Calculated properties

Crystal; System; Method; Remark; σ_ion (total, electron impact, 8 eV) [Å²]; σ_ion (total, electron impact, 10 eV) [Å²]; σ_ion (total, electron impact, 12 eV) [Å²]; σ_ion (total, electron impact, 15 eV) [Å²]; σ_ion (total, electron impact, 20 eV) [Å²]; σ_ion (total, electron impact, 30 eV) [Å²]
gaseous TaCl(OEt); name: chloro(ethoxo)tantalum; binary-encounter-Bethe (BEB) theory on Hartree-Fock orbitals with an ωB97M-V threshold; "not checked against measurements; Hartree-Fock's electronic state may differ from DFT's; a ground state's spin is unsure; spin-contaminated"; 0.0774; 0.636; 1.28; 2.92; 6.16; 10.6